DFT results

An O atom (neighbours Zn at 1.91 Å (which has 4 O), Zn at 1.93 Å (4 O), In at 2.12 Å (5 O); H at 2.28 Å; 2.28 Å from the defect) at interstitial H (charge 0; as H on metal; nearest metals Zn at 1.7 Å, In at 2.4 Å, Ga at 2.5 Å, Ga at 2.6 Å and In at 3.0 Å) in melt-quenched amorphous InGaZnO<sub>4</sub> (quench rate 3 K/ps) was studied in LAK on r2SCAN geometries (remark: a learned potential made the glass; this form is never the stable one in HSE06), where its isotropic ¹⁷O hyperfine coupling equals -50.0 MHz, its principal ¹⁷O hyperfine value (smallest in size) equals -18.0 MHz, its principal ¹⁷O hyperfine value (middle in size) equals -18.0 MHz and its principal ¹⁷O hyperfine value (largest in size) equals -113 MHz.